[r2SCAN ΔSCF on r2SCAN+rVV10 geometries] bare GaAs(110), F atom (bonded to C; 3.6 Å above the adsorbate-free surface's top heavy atom; one of 3 alike) of intact adsorbed hexafluoroacetylacetone (enol), coverage 0.74 per nm² (remark: its lab check passed, but had no case like this): BE(F 1s) relative to E_vac of the surface prior to adsorption (single-line experimental calibration) = 692.28 eV
[r2SCAN ΔSCF on r2SCAN+rVV10 geometries] 2×1-reconstructed Si(100) slab with both atoms of every dimer singly F-terminated, surface F atom (bonded to Si of the adsorbate; level with the adsorbate-free surface's top heavy atom) beside reacted SiH3(NiPr2) (split into C6H16FNSi (with F from the slab, with no bond to the surface) and H (on Si)), adsorbed at a surface density of 0.85 × 10¹⁴ per cm² (remark: its lab check passed, but had no case like this; other products may be lower): BE(F 1s) relative to E_vac of the surface prior to adsorption (single-line experimental calibration) = 691.44 eV